DFT results

ZrTiN2 in No. 166, tungsten substitutional on zirconium, 1 out of 7 / GGA-PBEsol / substitution energy: 3.34 eV
Zr2N in No. 136, carbon substitutional on nitrogen, 1 out of 8 / GGA-PBEsol / substitution energy: 2.19 eV
Ga2AlN2P in No. 156, oxygen substitutional on nitrogen (site 4 of 4), 1 out of 12 / PBE+D3(BJ) (remark: doubtful: it includes the strain energy of another functional's geometry) / substitution energy: -0.82 eV
Ag2Cu3Se4 in No. 215, calcium substitutional on silver (site 1 of 2), 1 out of 8 / MACE-MPA-0 (machine-learned potential) / substitution energy: -2.45 eV
TiTaAl6 in No. 65, tin substitutional on aluminum (site 3 of 3), +1.5% biaxial strain in the (001) plane ({110} in the parent tetragonal cell), 1/24 doping / r²SCAN (remark: doubtful: it includes the strain energy of another functional's geometry) / substitution energy: 1.09 eV
Zr2CSn MAX phase in No. 194, chlorine substitutional on carbon, 1 out of 8 / GGA-PBE / substitution energy: 1.65 eV
Mg4AsCl5 in P31m, Br substituting for Cl (site 2 of 2), 1 in 15 / PET-OMat-S (machine-learned potential) / substitution energy: 0.65 eV
Mg2AsI in P3m1, Li substituting for Mg (3-fold site), under -0.75% of biaxial strain in the (0001) plane (on the ordered crystal's own axes), 1 in 18 / r²SCAN / substitution energy: 1.13 eV
GaAl2Sb3 in No. 156, cadmium substitutional on aluminum (site 1 of 2), 1 out of 8 / GGA-PBE / substitution energy: 0.70 eV
1T-titanium diselenide, aluminum substitutional on titanium, 1 out of 9 / rVV10 / substitution energy: 1.71 eV
NbSi2C3 in P3m1, P substituting for C (next to 1 Nb and 3 Si), 1 in 12 / RPBE (remark: doubtful: it includes the strain energy of another functional's geometry) / substitution energy: -0.07 eV
Li4PdCdIn2 in No. 160, zinc substitutional on cadmium, 1 out of 4 / GGA-PBE / substitution energy: 0.03 eV
tantalum nitride in No. 194, phosphorus substitutional on nitrogen, 1 out of 18 / SevenNet-l3i5 (machine-learned potential) / substitution energy: 1.70 eV
tetragonal strontium hafnate in No. 140, yttrium substitutional on strontium, 1 out of 6 / rSCAN (remark: doubtful: it includes the strain energy of another functional's geometry) / substitution energy: 1.95 eV
Pt2Ni3 in No. 12, manganese substitutional on nickel (site 1 of 2), 1 out of 18 / GGA-PBE / substitution energy: -0.63 eV
NaI in Fm-3m, Li substituting for Na, 1 in 16 / DFT-LDA (remark: doubtful: it includes the strain energy of another functional's geometry) / substitution energy: 0.13 eV
In2Ga2AlSb5 in No. 160, germanium substitutional on aluminum, 1 out of 4 / PET-OMat-S (machine-learned potential) / substitution energy: 0.73 eV
Cu3Al4 in No. 12, gallium substitutional on aluminum (next to 5 Al and 7 Cu), 1 out of 20 / PET-OMat-S (machine-learned potential) / substitution energy: 0.21 eV
YSc2InN4 in No. 119, zirconium substitutional on scandium (site 2 of 2), 1 out of 8 / GGA-PBE / substitution energy: 0.29 eV
SnSi2 in I-4m2, In substituting for Sn, 1 in 10 / SevenNet-0 (machine-learned potential) / substitution energy: 0.34 eV
AgCuIn2Te4 in No. 82, lead substitutional on indium (site 1 of 2), 1 out of 8 / GGA-PBEsol (remark: doubtful: it includes the strain energy of another functional's geometry) / substitution energy: 0.82 eV
indium antimonide, magnesium substitutional on indium, 1 out of 16 / MACE-MPA-0 (machine-learned potential) / substitution energy: -0.28 eV
tungsten carbide in No. 71, chlorine substitutional on carbon, 1-in-16 doping, with -1.5% equibiaxial strain parallel to (110) / GGA-PBEsol / substitution energy: 2.90 eV
Mg2Ag in No. 139, indium substitutional on magnesium, 1 out of 18 / r²SCAN (remark: doubtful) / substitution energy: 0.08 eV
PdZrWS6 in Cm, Cl substituting for S (site 3 of 6), 1 in 18 / GGA-PBE (remark: doubtful: it includes the strain energy of another functional's geometry) / substitution energy: -0.80 eV
RuCuAl2 in No. 123, cadmium substitutional on aluminum, 1 out of 16 / GGA-PBEsol / substitution energy: 1.73 eV
HfTiSi3Ge in No. 8, magnesium substitutional on titanium (site 1 of 2), 1 out of 4 / optB88-vdW (remark: doubtful: it includes the strain energy of another functional's geometry) / substitution energy: 2.55 eV
LaPt2Zn in P63/mmc, In substituting for Zn (site 1 of 3), 1 in 6 / GGA-PBE (remark: doubtful: it includes the strain energy of another functional's geometry) / substitution energy: 0.66 eV
Tl3SbS3 in R3m, P substituting for S, 1 in 12 / SevenNet-l3i5 (machine-learned potential) / substitution energy: 1.27 eV
cubic silicon nitride, aluminum substitutional on silicon (4-fold site), 1 out of 12 / SevenNet-l3i5 (machine-learned potential) / substitution energy: 0.27 eV
tin disulfide, bromine substitutional on sulfur in a sheet, 1 out of 24 / MACE-MPA-0 (machine-learned potential) / substitution energy: -0.45 eV
CuAu-ordered Ga2PAs, sulfur substitutional on phosphorus, 1 out of 8 / PBE+D3 / substitution energy: 0.36 eV